Calculated properties

With ωB97M-V//r²SCAN+rVV10, we obtain for the reaction H* + H* → H2(g) (recombinative desorption; both atoms leave one Ge atom) with both atoms from the first of two neighbouring top atoms that aren't dimerised (GeH-H and GeH-H) on H-covered Si(001)-2×1, with its top three layers of Ge (surface supercell of 2.36 nm²) (remark: not checked against measurements; includes a rearrangement after desorption) an E_des of the gaseous product of -0.17 eV.
Calculations on the reaction GeH4(g) + Cl* → H* + GeH3Cl(g) (exchange with a surface group; the two bonds swap partners) at a surface Si atom on Cl-terminated Si(001)-(2×1) under −3.0% biaxial strain (surface supercell of 2.22 nm²) with r²SCAN+rVV10 (remark: not checked against measurements; includes a rearrangement after desorption) yield an E_des of the gaseous product of -0.25 eV.
Calculations on the etch step *MoCl2 + *Cl → MoCl3(g) (the Mo is an adatom, and takes Cl from the terrace) on Mo(110) with 5.4×10¹⁴ Cl/cm² on its terrace (cell area 1.12 nm²) with RPBE//r²SCAN+rVV10 (remark: not checked against measurements; a structure isn't fully relaxed; the open-shell product is less sure) yield a desorption energy (E_des) of the gas-phase product of 2.66 eV.
Calculations on the etch step *HfF5 + *O + HF(g) + HF(g) → *HfF5-F + *O-H + HF(g) (HF splitting its H-F bond over HfF5 and O, with a second HF as the proton's relay) on amorphous-phase HfO2, θ(F) = 6.7 nm⁻² (at a site where one Hf atom starts bonded to F at 1.89, F at 2.06, F at 2.09, F at 2.15, F at 2.16, O at 1.96 Å, 1.19 nm² cell) with r²SCAN+rVV10 (remark: not checked against measurements; a better way to the gas may need less; one patch of a glass that a learned potential made; one site of one small amorphous model; the surface is metastable, as it has a lower form) yield a desorption energy (E_des) of the gas-phase product of 0.94 eV.
With HSE06-D3(BJ)//r²SCAN+rVV10, we obtain for the etch step (*Ge)(*GeH)2GeH + HBr(g) → (*Ge)(*GeH)2GeBr + H2(g) (HBr replacing H) on hydrogen-terminated germanium (110) with one Ge-H bond per top-layer atom (in-plane cell area of 1.36 nm²) (remark: not checked against measurements; includes a rearrangement after desorption) a desorption energy of the gas-phase product of -0.56 eV.
Calculations on the etch step (*O)3ZrF + HF(g) + H2O(g) → (*O)2ZrF2···*OH + H2O(g) (HF adding across the Zr-O back bond, with H2O as the proton's relay; Zr in place of the reacting Si atom) on α-cristobalite SiO2 cut along the (101) plane and hydroxylated to 4.9 Q³ Si–OH groups per nm² (in-plane cell area of 1.63 nm²) with HSE06-D3(BJ)//r²SCAN+rVV10 (remark: not checked against measurements; a better way to the gas may need less) yield a desorption energy of the gas-phase product of 0.81 eV.
With r²SCAN+rVV10, we obtain for the reaction SiH4(g) + Cl* → H* + SiH3Cl(g) (exchange with a surface group; the two bonds swap partners) at a surface Si atom on Cl-covered Si0.75Ge0.25(001)-2×1, strained to the lattice of Si (−1.0%) (2.36 nm² cell) (remark: not checked against measurements; includes a rearrangement after desorption; one random arrangement of the alloy) an E_des of the gaseous product of -0.05 eV.
With RPBE//r²SCAN+rVV10, we obtain for the reaction H* + H* → H2(g) (recombinative desorption) at neighbouring atoms of two dimers in one row (Si-H and Si-H) on otherwise clean Si(001)-(2×1) with one P substituent in the nearest equivalent top site unbonded to the site (surface supercell of 2.36 nm²) (remark: not checked against measurements; a bare dimer is flat rather than buckled in some state; includes a rearrangement after desorption) an E_des of the gaseous product of -0.44 eV.
With HSE06-D3(BJ)//r²SCAN+rVV10, we obtain for the reaction H* + H* → H2(g) (recombinative desorption) at neighbouring atoms of two dimers in one row (Si-H and Si-H) on otherwise clean Si(001)-(2×1) with one Sn substituent in the nearest equivalent top site unbonded to the site (surface supercell of 2.36 nm²) (remark: not checked against measurements; a bare dimer is flat rather than buckled in some state; includes a rearrangement after desorption) an E_des of the gaseous product of -0.28 eV.
With RPBE//r²SCAN+rVV10, we obtain for the reaction O-H* + (O)2Zr(NMe2)2* → (O)3Zr(NMe2)* + HNMe2 (later ligand exchange; following O-H* + Zr(NMe2)4 → O-Zr(NMe2)3* + HNMe2 and then O-H* + O-Zr(NMe2)3* → (O)2Zr(NMe2)2* + HNMe2; the grafted Zr is bonded to four O of the surface) on hydroxylated monoclinic-phase ZrO2 (-111), bridging OH site density 4.5 per nm² (surface supercell of 1.33 nm²) (remark: not checked against measurements; may be largely strain) an E_des of the gaseous product of 0.91 eV.
Calculations on the etch step *OH + *OH → *O + H2O(g) (H2O forming from OH and a neighbouring OH; once the site has reacted with 2 HBr) on clean SrO-terminated (001) surface of tetragonal SrTiO3 (cell area 1.21 nm²) with ωB97M-V//r²SCAN+rVV10 (remark: not checked against measurements; the product is barely a minimum) yield a desorption energy (E_des) of the gas-phase product of 1.05 eV.
With HSE06-D3(BJ)//r²SCAN+rVV10, we obtain for the reaction N-H* + WCl5 → N-WCl4* + HCl (first ligand exchange) on β-Si3N4(0001) surface with 6.0 NH2/nm² and 6.0 NH/nm² (surface supercell of 1.50 nm²) (remark: not checked against measurements; includes a rearrangement after desorption; other bonds change too) an E_des of the gaseous product of -0.75 eV.
Calculations on the etch step *Ti + *OH + HBr(g) → *Ti-Br + H2O(g) (HBr turning OH into H2O; once the site has reacted with 1 HBr) on pristine rutile TiO2(110) (cell area 1.15 nm²) with RPBE//r²SCAN+rVV10 (remark: not checked against measurements; a better way to the gas may need less; sensitive to the slab's thickness) yield a desorption energy (E_des) of the gas-phase product of 0.84 eV.
With RPBE//r²SCAN+rVV10, we obtain for the etch step *RuO + *Cl → RuOCl(g) (the Ru is an adatom, and takes Cl from the terrace) on Ru(0001) with 6.0×10¹⁴ Cl/cm² on its terrace (cell area 1.01 nm²) (remark: not checked against measurements; a structure isn't fully relaxed; other bonds change too; the open-shell product is less sure; the product is barely a minimum) a desorption energy (E_des) of the gas-phase product of 2.89 eV.
With ωB97M-V//r²SCAN+rVV10, we obtain for the reaction O-H* + W(NtBu)2(NMe2)2 → O-W(NtBu)2(NMe2)* + HNMe2 (first ligand exchange) on hydroxylated α-Al2O3 substrate, (0001) face, bridging OH site density 15.3 nm⁻² (surface supercell of 1.37 nm²) (remark: not checked against measurements; includes a rearrangement after desorption; other bonds change too) an E_des of the gaseous product of -0.82 eV.
With rev-vdW-DF2//r²SCAN+rVV10, we obtain for the etch step *WI3 + *I → WI4(g) (the W is an adatom, and takes I from the terrace) on W(110) with 0.9×10¹⁴ I/cm² on its terrace (cell area 1.13 nm²) (remark: not checked against measurements; the open-shell product is less sure) an energy cost of releasing the gaseous product from its lowest adsorbed form found of 7.18 eV.
With r²SCAN+rVV10, we obtain for the reaction NH3(g) + CH3* → NH2* + CH4(g) (exchange with a surface group; the molecule's H atom bonds to the surface group's C atom, and the rest of the molecule stays on the surface) at a surface Ga atom on (0001)-oriented GaN with an otherwise H-terminated surface and one Sc in place of the nearest top atom of the same kind that is not bound to the reacting site (75% H coverage of the top-layer atoms, H bonded to a neighbouring Ga, lateral cell area 1.05 nm²) (remark: not checked against measurements; includes a rearrangement after desorption; the surface rearranged as it relaxed) an E_des of the gaseous product of -0.12 eV.
With ωB97M-V//r²SCAN+rVV10, we obtain for the ligand transfer F* + SiCl4 → Cl* + SiFCl3, which hands Cl to a top Ga atom (originally bonded to 3 F and 2 O) on fluorinated β-Ga2O3(010), with 11.6 F per nm² (1.37 nm² cell) (remark: not checked against measurements; includes a rearrangement after desorption; the ligand ends on another atom; the surface is metastable, as it has a lower form) a desorption energy (E_des) of the gas-phase product of -0.03 eV.
With optB88-vdW//r²SCAN+rVV10, we obtain for the reaction O-H* + TiCl4 → O-TiCl3* + HCl on model Ru native oxide: disordered RuO2 overlayer on Ru(0001), 3.8 OH per nm² (supercell area of 1.57 nm²) (remark: not checked against measurements; its electronic state is in doubt; one patch of a glass that a learned potential made; other bonds change too) a product desorption energy of 0.38 eV.